Computed values

We ran SevenNet-l3i5+D3(BJ) (machine-learned potential) on Sn₃TiS₈ (space group P3m1) (remark: without LO-TO splitting) and found that its highest phonon wavenumber at q = 0 (without LO–TO splitting) is 352 1/cm. We ran PET-OMat-S (machine-learned potential) on antiperovskite La3InN (space group Pm-3m) (remark: without LO-TO splitting) and found that its highest phonon wavenumber at q = 0 (without LO–TO splitting) is 286 1/cm. When Pd₂C (space group I4/mcm) is calculated with HSE06 (remark: doubtful; without LO-TO splitting), the highest phonon wavenumber at q = 0 (without LO–TO splitting) is 262 1/cm. When PuSi3 (space group Pm-3m) is calculated with HSE06 (remark: not the ground state; doubtful; without LO-TO splitting), the highest phonon wavenumber at q = 0 (without LO–TO splitting) is 277 1/cm. When Fe4IrRhSi2 (space group P-4m2) is calculated with PET-OMat-S (machine-learned potential) (remark: without LO-TO splitting), the highest phonon wavenumber at q = 0 (without LO–TO splitting) is 332 1/cm. We ran PBEsol on La4Li4SiGe3 (space group C2) (remark: without LO-TO splitting) and found that its highest phonon wavenumber at q = 0 (without LO–TO splitting) is 491 1/cm. We ran PBEsol on BiLaMg₂O₆ (space group R3) (remark: without LO-TO splitting) and found that its highest phonon wavenumber at q = 0 (without LO–TO splitting) is 574 1/cm. We ran PET-MAD-S 1.6 (machine-learned potential) on Ge6Se5Te (space group C2/m) (remark: without LO-TO splitting) and found that its highest phonon wavenumber at q = 0 (without LO–TO splitting) is 210 1/cm. We ran MACE-MPA-0 (machine-learned potential) on AlCrZr₄N₂ (space group P6̄m2) (remark: without LO-TO splitting) and found that its highest phonon wavenumber at q = 0 (without LO–TO splitting) is 414 1/cm. When Ga₂HgRhSr (space group P4/mmm) is calculated with SevenNet-0 (machine-learned potential) (remark: without LO-TO splitting), the highest phonon wavenumber at q = 0 (without LO–TO splitting) is 284 1/cm. When Ga₄ScY₃O₁₂ (space group Pm) is calculated with PBEsol (remark: without LO-TO splitting), the highest phonon wavenumber at q = 0 (without LO–TO splitting) is 657 1/cm. We ran HSE06 on Al₅NiRu₅Nb (space group I4̄m2) (remark: without LO-TO splitting) and found that its highest phonon wavenumber at q = 0 (without LO–TO splitting) is 382 1/cm. When SnZn₂SiAs₄ (space group I4̄2m) is calculated with PET-MAD-S 1.6 (machine-learned potential) (remark: without LO-TO splitting), the highest phonon wavenumber at q = 0 (without LO–TO splitting) is 388 1/cm. We ran r2SCAN on PbAuLa (space group P6₃mc) (+0.75% shear strain between [1-100] and [0001]) (remark: without LO-TO splitting) and found that its highest phonon wavenumber at q = 0 (without LO–TO splitting) is 138 1/cm. When C₆H₂₂Br₄N₂Sn (space group P1̄) (at 3 GPa) is calculated with rVV10 (remark: without LO-TO splitting), the highest phonon wavenumber at q = 0 (without LO–TO splitting) is 3130 1/cm. We ran PBEsol on Sn₃Au₂Pd₃ (space group R3̄m) (remark: without LO-TO splitting) and found that its highest phonon wavenumber at q = 0 (without LO–TO splitting) is 194 1/cm.